First-principles data

Si on the C site paired with a F substitutional on C in 4H-silicon carbide (most stable geometry for each charge state) was studied in DD-r²SCAN (remark: not checked against measurements), where its (+/0) donor level above the valence band equals 2.96 eV, its pressure derivative of the (+1/0) level position above the valence-band maximum equals 13 meV/GPa and its d[E$_C$ − ε(+1/0)]/dP equals -10 meV/GPa.

Within G0W0 from r²SCAN + r²SCAN relaxation energies, an As substitutional on O in trigonal yttrium oxyfluoride (remark: an unsure finite-size correction; the host's gap may be too narrow; not converged with the cell's size; not checked against measurements) is found to have a (5+/3+) transition level above the valence band of 2.91 eV.

Within r²SCAN with HSE06 band edges, interstitial Au in c-boron arsenide (remark: a lower state may be missing; spin-orbit coupling matters here, and is left out; less sure for a partly filled d or f shell; a charge may not be stable) is found to have a (+/0) donor level above the valence band of 1.33 eV and a donor ionization energy (+/0) of 0.50 eV.

A C substitutional on Si in beta-silicon nitride (net magnetization 1 μB (q = -1), 0 μB (q = -2)) was studied in HISS (remark: one charge is never the lowest (negative U); this method missed its lab check), where its (-/2-) double acceptor level above the valence band equals 4.83 eV and its (-/2-) double acceptor level below the conduction band equals 1.79 eV.

Within HSE06, a vacant Si site paired with a Zr substitutional on Si in low quartz (silica) (net magnetization 1 μB (q = +1), 0 μB (q = 0)) is found to have a (+/0) donor level above the valence band of 1.08 eV and a donor ionization energy (+/0) of 6.74 eV.

Within DD-RSH-CAM, B on Sc's site in ScAl7N8 (space group Cm) (an ordered alloy) is found to have a (+/0) donor level above the valence band of 1.56 eV and a donor ionization energy (+/0) of 4.45 eV.

Within HSE06, a Ga substitutional on Ti in cubic strontium titanate (space group Pm$\bar{3}$m) (remark: the host's gap is unsure; set by a bond between the host's own atoms, which hardly bind the guest; not checked against measurements) is found to have a (+/-) transition level above the valence band of 0.60 eV and a (+/-) transition level below the conduction band of 2.74 eV.

A P substitutional on N paired with a Ca substitutional on Ga in gallium nitride (net magnetization 1 μB (q = 0), 0 μB (q = -1)) was studied in r2SCAN (remark: the pair isn't bound at some charges; this method missed its lab check), where its acceptor ionization energy (0/-) equals 0.65 eV and its (0/-) acceptor level below the conduction band equals 1.71 eV.

Al on Ge's site next to a vacancy of Ge in diamond-cubic Ge (space group Fd-3m) (in its lowest form at each charge) was studied in HSE06, where its (2-/3-) triple acceptor level above the valence band equals 0.37 eV, its pressure derivative of the (-2/-3) level position above the valence-band maximum equals 11 meV/GPa and its d[E$_C$ − ε(-2/-3)]/dP equals 39 meV/GPa.

Within HSE06, W_Te in free-standing monolayer 2H-MoTe$_2$ (remark: such values missed their lab check) is found to have an acceptor ionization energy (0/-) of 1.09 eV, a (0/-) acceptor level below the conduction band of 0.48 eV and a position of the 0/-1 defect transition level relative to E$_{vac}$ of -4.13 eV.

Y on Zr's site next to interstitial H in HfZrO4 (space group Pc) (net spin 1 μB at charge +1 and 0 μB at charge 0, in a metastable form at charge 0) was studied in HSE06 (remark: the same atoms are lower as another defect; the host itself traps this carrier about as well), where its (+/0) donor level above the valence band equals 0.51 eV and its donor ionization energy (+/0) equals 5.11 eV.

Interstitial Cu in cubic lanthanum oxide (space group Ia$\bar{3}$) was studied in r²SCAN with HSE06 band edges (remark: a lower state may be missing; less sure for a partly filled d or f shell; r2SCAN misplaces the host's 4f levels; the carriers may be the host's own; the host's gap may be too narrow), where its (3+/2+) triple donor level above the valence band equals 0.64 eV, its (3+/2+) triple donor level below the conduction band equals 4.28 eV, its (2+/+) double donor level above the valence band equals 1.11 eV, its (2+/+) double donor level below the conduction band equals 3.81 eV, its (+/-) transition level above the valence band equals 4.18 eV and its (+/-) transition level below the conduction band equals 0.75 eV.

an extra Sn atom in amorphous silicon oxycarbide with 9% C and no H (mean over cells' lowest sites) was studied in DD-PBE0 on r²SCAN geometries (remark: not checked against measurements; the glass is a bond-switching model), where its (2+/0) transition level above the valence band equals 3.70 eV.

Within r²SCAN+rVV10, Zn on Hf's site in free-standing monolayer 1T-HfS2 (remark: such values missed their lab check) is found to have a (2+/0) transition level above the valence band of -0.01 eV, a (2+/0) transition level below the conduction band of 1.63 eV, a position of the +2/0 defect transition level relative to E$_{vac}$ of -6.72 eV, a (0/2-) transition level above the valence band of 0.75 eV, a (0/2-) transition level below the conduction band of 0.88 eV and a position of the 0/-2 defect transition level relative to E$_{vac}$ of -5.96 eV.

Within DD-RSH-CAM, interstitial Ta in wurtzite BeO (space group P63mc) (remark: a lower state may be missing; spin-orbit coupling matters here, and is left out; less sure for a partly filled d or f shell; the host's gap may be too wide; the guest may have taken a host atom's site; this method missed its lab check) is found to have a (4+/3+) transition level above the valence band of 4.11 eV, a (4+/3+) transition level below the conduction band of 7.55 eV, a (+/0) donor level above the valence band of 8.27 eV and a donor ionization energy (+/0) of 3.39 eV.

Interstitial N in Aurivillius-phase SrBi2Ta2O9 (space group Cmc21) was studied in G0W0 from r²SCAN + r²SCAN relaxation energies (remark: a lower state may be missing; the host's gap is unsure; not converged with the cell's size; not checked against measurements), where its acceptor ionization energy (0/-) equals 2.27 eV.